Calculated properties

LDA gives CaAuCsTe2 [Cmme] (remark: doubtful: it includes the strain energy of another functional's geometry) a formation energy of -0.93 eV per atom.